Computed values

[PBE] TiHfMg2O6 (Fm-3m) (remark: doubtful): hole effective mass (harmonic mean over directions) = 1.521 m_0